Computed values

mono-F-terminated Si(100)-(2×1) (one F bonded to each dimer atom), etch step F2(g) → F (on a further Si) + F (on its neighbour Ge and a further Si), with the surface's Ge-Si parted (the first reaction of F2 near the Si-Ge dimer bond of (*Ge)2(*GeF)SiF; Ge in place of three of the site's Si neighbours), surface unit cell of 1.18 nm² | r²SCAN+rVV10 | ZPE(TS) − ZPE(adsorbed state) -0.02 eV | difference in zero-point vibrational energy between the transition state and the separated reactants 0.00 eV | zero-point vibrational energy correction to the adsorption energy before reaction 0.03 eV | ZPE correction to the reaction energy (separated reactants → product) 0.05 eV
bare α-quartz SiO2(0001), closed by siloxane bridges, etch step (*O)4Si + H2O(g) → (*O)3Si(OH) + *OH (H2O breaking the Si-O back bond), 1.44 nm² cell | r²SCAN+rVV10 | ΔE_ZPE, adsorbed reactant to TS 0.02 eV | transition-state ZPVE relative to that of the separated reactants 0.06 eV | ΔZPE_ads (before reaction) 0.04 eV | zero-point energy correction to the reaction energy relative to the separated reactants 0.10 eV